When Si on Hf's site next to Sn on Hf's site in monoclinic HfO2 [P21/c] (charge -1, spin 1/2, about C1 symmetry, nucleus: Sn with 6 O at 2.05 to 2.44 Å, part of the defect and with the most spin) is calculated with HSE06 hybrid DFT (remark: this charge is never the stable one), the integrated spin magnetization in the atom's Voronoi volume is 0.416 electrons, the integrated s spin density inside the atomic PAW sphere is 0.457 electrons, the integrated p spin density inside the atomic PAW sphere is 0.063 electrons and the f-orbital spin population in the atom's PAW sphere is 0.003 electrons.